F1 Mg2 N1 (space group #141), (100) surface plane, outermost layer F1 Mg2 N1, subsurface F1 Mg2 N1 | r2SCAN meta-GGA | γ_surf: 1.08 J/m²
ordered Mg0.25Cd0.75O (space group #47), point defect Li_{Mg}, under the most favorable growth conditions for the defect | r2SCAN with HSE06 band edges | defect formation energy of the +1 charge state for EF at the valence band edge: 0.99 eV | defect formation energy of the 0 charge state for EF at the valence band edge: 0.92 eV | defect formation energy of the -1 charge state for EF at the valence band edge: 0.93 eV
Ba2 S4 V1 (space group #11), (010) surface plane, outermost layer half a plane of S, subsurface Ba2VS2 and 2 S | r2SCAN+rVV10 | half the trace of the surface stress tensor (tensile positive): 0.2 N/m
baddeleyite-type HfO2, (Mg_{Hf}–Si_{Hf}) defect complex | r2SCAN meta-GGA | metastable trap level Et − Ev (-/2-): 0.69 eV
C1 Ga1 Sc3 (space group #221), (111) surface plane, outermost layer Sc3Ga, subsurface C | r2SCAN meta-GGA | E_vac − EF: 3.78 eV
Cr1 La2 O6 (space group #15), point defect V_{O}^{0}, at (0.0, 0.24, 0.41), Wyckoff 8f, μ_O at the O-rich limit | r2SCAN meta-GGA | unrelaxed defect formation energy: 4.29 eV | net magnetic moment change Δμ: 2 μ_B
Fe2 O12 S3 (space group #148), (0001) surface plane, outermost layer Fe, subsurface 3 O, from the bulk band edges | r2SCAN+U | IP: 9.38 eV
Ag1 Se2 Tm1 (space group #19), point defect Se_{i} | r2SCAN with HSE06 band edges | free-to-bound emission linewidth at room temperature (hole capture in charge state -2): 0.43 eV